Computed values

Calculations on CsTlCu2BrCl3 in P1 with PET-OMAD-S (machine-learned potential) yield an aggregate shear-wave velocity VS of 0.895 km/s and a ΘD (elastic) of 95.53 K.
Calculations on tetragonal Al4Ir6TaV in I4/mmm with PET-MAD-S 1.6 (machine-learned potential) yield an aggregate shear-wave velocity VS of 2.913 km/s and a ΘD (elastic) of 400.1 K.
Calculations on orthorhombic CaFH3K2 in Immm with DFT-PBEsol yield an aggregate shear-wave velocity VS of 3.072 km/s and a ΘD (elastic) of 379.8 K.
With DFT-PBEsol, we obtain for orthorhombic MgP2 in Pna2_1 an aggregate shear-wave velocity VS of 3.204 km/s and a ΘD (elastic) of 376.7 K.
With DFT-PBEsol, we obtain for monoclinic Ba3Li4P4Sr in C2/m an aggregate shear-wave velocity VS of 2.929 km/s and a ΘD (elastic) of 334.4 K.
Calculations on orthorhombic Ag4GaSi3Y2 in Amm2 with MACE-MPA-0 (machine-learned potential) yield an aggregate shear-wave velocity VS of 2.553 km/s and a ΘD (elastic) of 317.4 K.
With DFT-PBEsol, we obtain for orthorhombic TaW in Cmmm an aggregate shear-wave velocity VS of 2.110 km/s and a ΘD (elastic) of 277.7 K.
Calculations on monoclinic CaO4Rb2Sn in P2/m with DFT-PBEsol yield an aggregate shear-wave velocity VS of 2.992 km/s and a ΘD (elastic) of 394.9 K.
Calculations on monoclinic Ba2BrCClN2 in Cm with SG4 yield an aggregate shear-wave velocity VS of 1.662 km/s and a ΘD (elastic) of 190.3 K.
With HSE12, we obtain for orthorhombic NiRhVW in Pmmm an aggregate shear-wave velocity VS of 3.209 km/s and a ΘD (elastic) of 454.4 K.
With DFT-PBEsol, we obtain for orthorhombic InO4P in Cmmm an aggregate shear-wave velocity VS of 4.001 km/s and a ΘD (elastic) of 618.5 K.
With PET-OMat-S (machine-learned potential), we obtain for orthorhombic Al10MnRe in Imm2 an aggregate shear-wave velocity VS of 4.037 km/s and a ΘD (elastic) of 542.1 K.